Relaxed structures from a DFT study of a free-standing (001) film of 7 cation layers cut from polar orthorhombic (Pca21) HfO2; polar axis c, bare, faces named by its polarization as cut

They can include metastable forms, forms that only their symmetry keeps from distorting, and reference structures, such as a clean host or a free molecule. Many lattices were held, and may come from another functional. Learned potentials proposed many of the starting structures, and made any amorphous part.

A film (14 Hf and 28 O atoms), relaxed in r2SCAN+rVV10:
42
Lattice="5.0147 0 0 0 5.2247 0 0 0 31.8" pbc="T T F"
O 1.274 1.065 6.999
O 4.05 3.601 7.386
Hf 2.471 2.358 7.922
Hf 0.173 5.043 8.174
O 3.676 1.025 8.659
O 1.737 3.93 9.086
O 1.333 1.408 9.562
O 4.482 4.347 10.144
Hf 2.791 0.232 10.485
Hf 0.596 2.846 10.873
O 3.949 1.726 11.215
O 2.156 3.948 11.824
O 1.659 1.247 12.124
O 4.902 3.47 12.809
Hf 3.185 2.384 13.09
Hf 1.017 5.007 13.501
O 4.321 0.851 13.784
O 2.562 3.88 14.472
O 2.048 1.36 14.716
O 0.298 4.393 15.43
Hf 3.589 0.228 15.694
Hf 1.423 2.841 16.106
O 4.713 1.781 16.37
O 2.964 3.973 17.084
O 2.449 1.268 17.328
O 0.691 3.462 18.017
Hf 3.994 2.395 18.299
Hf 1.827 4.997 18.71
O 0.11 0.857 18.991
O 3.353 3.859 19.676
O 2.856 1.335 19.976
O 1.064 4.34 20.586
Hf 4.416 0.234 20.927
Hf 2.221 2.844 21.314
O 0.528 1.738 21.654
O 3.68 4.02 22.238
O 3.275 1.317 22.712
O 1.337 3.636 23.141
Hf 4.839 2.431 23.624
Hf 2.542 4.97 23.878
O 0.962 0.988 24.41
O 3.739 3.678 24.801
